[r2SCAN+rVV10] Rh1 Ta2 Ti8 [P-1], Mn(Ti) (next to 1 Rh, 1 Ta and 9 Ti), 1 in 24 (remark: doubtful: it includes the strain energy of another functional's geometry): substitution energy = 0.2 eV